First-principles data

crystal  system  method  remark  result
Mn diffusion along the Σ13 (431)[-111] symmetric tilt grain boundary in fcc Cu  -  RPBE  the same calculation in r2SCAN missed its lab check; may depend on the cell's width  activation energy in the easiest direction minus the bulk's -0.31 eV; activation energy in the easiest direction minus the bulk's, plus the segregation energy -0.58 eV
fluorine interfacial diffusion at the coincidence-lattice interface of Ir(111) against Ta-terminated WC-type TaN(0001)  16:13 coincidence cell, rotation angle 13.9°, TaN strained by 2.7% and 2.7%  RPBE  the same calculation in r2SCAN missed its lab check; an idealized interface; metastable, as the host can rebuild around the defect  activation energy in the easiest direction minus the bulk's 0.65 eV; activation energy in the easiest direction minus the bulk's, plus the segregation energy -3.18 eV
Nb self-diffusion along the Σ3 (112)[1-10] symmetric tilt grain boundary in bcc Nb  -  RPBE  the same calculation in r2SCAN missed its lab check; may depend on the cell's width  activation energy in the easiest direction minus the bulk's -0.37 eV
diffusion of ruthenium atoms along the Σ9 coincidence-site-lattice symmetric tilt boundary (221)[1-10] in fcc rhodium  -  RPBE  the same calculation in r2SCAN missed its lab check; not relaxed in its magnetic state  activation energy in the easiest direction minus the bulk's -1.50 eV; activation energy in the easiest direction minus the bulk's, plus the segregation energy -1.54 eV
Zn interface diffusion at the Cu(111) ∥ Ti(0001) CSL interface  surface cell ratio 4:3, misorientation 30°, Ti strain ε1 = -0.6%, ε2 = -0.6%  r²SCAN  this method missed its lab check; an idealized interface; may depend on the cell's width  activation energy in the easiest direction minus the bulk's -0.48 eV; activation energy in the easiest direction minus the bulk's, plus the segregation energy -0.49 eV
Cl diffusion along the Σ3 (112)[1-10] symmetric tilt grain boundary in bcc W  -  GGA-PBEsol  the same calculation in r2SCAN missed its lab check; may depend on the cell's width; metastable, as the host can rebuild around the defect  activation energy in the easiest direction minus the bulk's -0.71 eV; activation energy in the easiest direction minus the bulk's, plus the segregation energy -1.41 eV
S interface diffusion at the Cu(111) ∥ α-Al2O3(0001) CSL interface (Al-terminated)  13:4 coincidence cell, rotation angle 13.9°, Al2O3 strained by -4.2% and -4.2%  r²SCAN  this method missed its lab check; an idealized interface; metastable, as the host can rebuild around the defect; the cell's two interfaces act on each other across the thin layer  activation energy in the easiest direction minus the bulk's -0.02 eV; activation energy in the easiest direction minus the bulk's, plus the segregation energy -1.35 eV
Si self-diffusion along the Σ5 (210)[001] symmetric tilt grain boundary in diamond-cubic Si  defect charge state 0  HSE  not checked against measurements; not relaxed in its magnetic state  activation energy in the easiest direction minus the bulk's -0.88 eV
Al diffusion along the coincidence interface of Ru(0001) with Si-terminated 3C-SiC(111)  4:3 coincidence cell, rotation angle 30°, SiC strained by 1.4% and 1.4%  GGA-PBEsol  the same calculation in r2SCAN missed its lab check; an idealized interface; metastable, as the host can rebuild around the defect  activation energy in the easiest direction minus the bulk's -1.16 eV; activation energy in the easiest direction minus the bulk's, plus the segregation energy -1.75 eV